Simulation summary

When ordered Sn0.5Ge0.5O2 (space group I41md) is calculated with PBEsol, the theoretical minimum direct energy gap is 1.058 eV.

We ran HSE06 on Mg4Hg2Se2TeS3 (space group C2) and found that its theoretical minimum direct energy gap is 2.167 eV.

When TlCdFBr2 (space group P21/m) (biaxially strained by +1% in the (001) plane, cell otherwise fixed) is calculated with HSE06, the theoretical minimum direct energy gap is 4.260 eV.

When ordered Sc0.2Ga0.8N (space group I-4m2) (cell parameters taken from ScAl4N5) is calculated with r2SCAN, the theoretical minimum direct energy gap is 2.808 eV.